Compound, Space group, Method, Lattice parameter a [angstrom], Length of lattice vector b [angstrom], Cell parameter along the c axis [angstrom], Cell angle beta (conventional cell) [deg]
AgCu2Al, "Pm, no. 6", r2SCAN, 4.543, 2.779, 8.942, 101.6